Crystal & Symmetry & Functional & Average electron effective mass [m₀] \\
\hline
BiSbSTe$_{2}$ & R3m & PBE+D3 & 0.26 \\